Ca2HfTaP4 [P2/m, No. 10]; DFT-r2SCAN; absorption of a small sphere in water (400 to 700 nm): 16 μm²/μm³; absorption of a small sphere in water (700 to 1350 nm): 7.2 μm²/μm³
InSnTe3 [C2/m, No. 12]; r²SCAN+rVV10; absorption of a small sphere in water (400 to 700 nm): 11 μm²/μm³; absorption of a small sphere in water (700 to 1350 nm): 4.9 μm²/μm³
La4SbNSe2 [Cmcm, No. 63]; r²SCAN+rVV10; absorption of a small sphere in water (400 to 700 nm): 11 μm²/μm³; absorption of a small sphere in water (700 to 1350 nm): 12 μm²/μm³
La2Pd3AgZn4 [P-4m2, No. 115]; DFT-r2SCAN; absorption of a small sphere in water (400 to 700 nm): 26 μm²/μm³; absorption of a small sphere in water (700 to 1350 nm): 4.4 μm²/μm³
CrAl3 [I4/mmm, No. 139]; DFT-r2SCAN; absorption of a small sphere in water (400 to 700 nm): 9.8 μm²/μm³; absorption of a small sphere in water (700 to 1350 nm): 4.2 μm²/μm³
SrPd2Cu3 [P6/mmm]; DFT-r2SCAN; absorption of a small sphere in water (400 to 700 nm): 22 μm²/μm³; absorption of a small sphere in water (700 to 1350 nm): 7.0 μm²/μm³
LaAuSi3 [P2/m, No. 10]; DFT-r2SCAN; absorption of a small sphere in water (400 to 700 nm): 12 μm²/μm³; absorption of a small sphere in water (700 to 1350 nm): 4.5 μm²/μm³
Pd3Ag2Ga8 [P2/m]; DFT-r2SCAN; absorption of a small sphere in water (400 to 700 nm): 14 μm²/μm³; absorption of a small sphere in water (700 to 1350 nm): 3.5 μm²/μm³
SrPd6Ge4 [P-6m2, No. 187]; DFT-r2SCAN; absorption of a small sphere in water (400 to 700 nm): 19 μm²/μm³; absorption of a small sphere in water (700 to 1350 nm): 5.9 μm²/μm³
Zr2CoH5 [P4/ncc, No. 130]; DFT-r2SCAN; absorption of a small sphere in water (400 to 700 nm): 16 μm²/μm³; absorption of a small sphere in water (700 to 1350 nm): 6.2 μm²/μm³
CoPtGe2 [P2_1/m, No. 11]; DFT-r2SCAN; absorption of a small sphere in water (400 to 700 nm): 11 μm²/μm³; absorption of a small sphere in water (700 to 1350 nm): 3.3 μm²/μm³
Ca2Ru2Si2C [C2/m]; DFT-r2SCAN; absorption of a small sphere in water (400 to 700 nm): 15 μm²/μm³; absorption of a small sphere in water (700 to 1350 nm): 6.8 μm²/μm³
Y4SnC2Bi [P-6m2]; DFT-r2SCAN; absorption of a small sphere in water (400 to 700 nm): 23 μm²/μm³; absorption of a small sphere in water (700 to 1350 nm): 5.8 μm²/μm³
Y2AgAu3Al4 [P-4m2, No. 115]; DFT-r2SCAN; absorption of a small sphere in water (400 to 700 nm): 24 μm²/μm³; absorption of a small sphere in water (700 to 1350 nm): 5.9 μm²/μm³
ordered NiIn0.5Ga0.5 [P4/mmm, No. 123]; DFT-r2SCAN; absorption of a small sphere in water (400 to 700 nm): 19 μm²/μm³; absorption of a small sphere in water (700 to 1350 nm): 9.4 μm²/μm³
CuPdTe4 [P2/m, No. 10]; r²SCAN+rVV10; absorption of a small sphere in water (400 to 700 nm): 23 μm²/μm³; absorption of a small sphere in water (700 to 1350 nm): 5.8 μm²/μm³